Calculated properties

crystal; symmetry; system; functional; remark; result
cubic Y2O3; Ia-3; Ge on Y's site, on the Y site with 6 O neighbours at a mean 2.28 Å, net spin 1 μB at charge -2 and 0 μB at charge -3; HISS; this method missed its lab check; "(-3/-2) defect level above the top of the valence band 6.00 eV; (-3/-2) defect level below the bottom of the conduction band 0.42 eV"
Ga atom dissolved interstitially in amorphous LaAlO3; -; mean over cells' lowest sites; PBEsol on r2SCAN geometries; "not checked against measurements; a learned potential made the glass"; (+1/+3) defect level above the top of the valence band 2.05 eV
cassiterite (tin dioxide); -; Mg dopant on a Sn site (Mg_Sn), net spin 1 μB at charge -1 and 0 μB at charge -2; hybrid DFT (HSE06); -; "(-2/-1) defect level above the top of the valence band 1.20 eV; (-2/-1) defect level below the bottom of the conduction band 1.66 eV"
4H-silicon carbide; -; B dopant on a C site next to a Mg dopant on a Si site (B_C–Mg_Si), on the quasi-cubic site of C and the quasi-cubic site of Si, net spin 1 μB at charge +2 and 2 μB at charge +1; HISS; "it has rearranged away from the named sites; one charge is never the lowest (negative U); the same atoms are lower as another defect; this method missed its lab check"; "(+1/+2) defect level above the top of the valence band 1.75 eV; (+1/+2) defect level below the bottom of the conduction band 1.93 eV"
wurtzite aluminum nitride; P63mc; Ti dopant on an Al site next to a H interstitial (Ti_Al–H_i), net spin 0 μB at charge +2 and 1 μB at charge +1, in a metastable form at charge +2; HISS; "one charge is never the lowest (negative U); the pair isn't bound at some charges; this method missed its lab check"; "(+1/+2) defect level above the top of the valence band 2.63 eV; (+1/+2) defect level below the bottom of the conduction band 3.99 eV"
wurtzite GaN; P63mc; Li on Ga's site next to Mn on Ga's site, in its lowest form at each charge; DD-r2SCAN; not checked against measurements; "(-2/-1) defect level above the top of the valence band 2.03 eV; pressure coefficient of the (-1/-2) transition level relative to the valence band maximum 18 meV/GPa; d[EC − ε(-1/-2)]/dP 20 meV/GPa"
alpha-aluminum oxide; R-3c; Ge dopant on an Al site next to a N dopant on an O site (Ge_Al–N_O), in its lowest form at each charge; DD-r2SCAN; not checked against measurements; "(0/+1) defect level above the top of the valence band 3.14 eV; pressure coefficient of the (+1/0) transition level relative to the valence band maximum -3 meV/GPa; d[EC − ε(+1/0)]/dP 53 meV/GPa"
Fe atom dissolved interstitially in amorphous Si3N4; -; mean over cells' lowest sites; HSE06 on r2SCAN geometries; "not checked against measurements; a learned potential made the glass; the guest binds to a flaw of the glass in some cells; charge or spin leaves the guest in some cells; an electronic state is unsure; this method may prefer other sites"; (0/+1) defect level above the top of the valence band 2.18 eV
orthorhombic hafnia (HfO2); Pca21; Si dopant on a Hf site next to a Ta dopant on a Hf site (Si_Hf–Ta_Hf), in its lowest form at each charge; DD-r2SCAN; "its two charges lie on unlike sites or axes; not checked against measurements"; "(-1/+1) defect level above the top of the valence band 5.36 eV; pressure coefficient of the (+1/-1) transition level relative to the valence band maximum 17 meV/GPa; d[EC − ε(+1/-1)]/dP -6 meV/GPa"
stibnite Sb2S3; Pnma; interstitial Cu; hybrid DFT (HSE06); "a lower state may be missing; less sure for a partly filled d or f shell; a charge may not be stable; this method missed its lab check"; "(+1/+3) defect level above the top of the valence band 0.04 eV; (+1/+3) defect level below the bottom of the conduction band 1.80 eV; (-3/-1) defect level above the top of the valence band 1.61 eV; (-3/-1) defect level below the bottom of the conduction band 0.23 eV"
rhombohedral PZT 50/50 (Pb2ZrTiO6); R3m; Ag dopant on a Pb site (Ag_Pb), on the 3a site with 9 O neighbours at a mean 2.77 Å; hybrid DFT (HSE06); "less sure for a partly filled d or f shell; a charge may not be stable; the host's gap is unsure"; "(-1/+1) defect level above the top of the valence band 0.64 eV; (-1/+1) defect level below the bottom of the conduction band 3.28 eV; (-2/-1) defect level above the top of the valence band 3.31 eV; (-2/-1) defect level below the bottom of the conduction band 0.61 eV"
HfZrO4; P-1; Ag on Hf's site, an ordered alloy; hybrid DFT (HSE06); "less sure for a partly filled d or f shell; the host's gap may be too narrow"; "(-1/+1) defect level above the top of the valence band 1.33 eV; (-1/+1) defect level below the bottom of the conduction band 4.12 eV; (-2/-1) defect level above the top of the valence band 2.07 eV; (-2/-1) defect level below the bottom of the conduction band 3.38 eV; (-3/-2) defect level above the top of the valence band 2.88 eV; (-3/-2) defect level below the bottom of the conduction band 2.56 eV"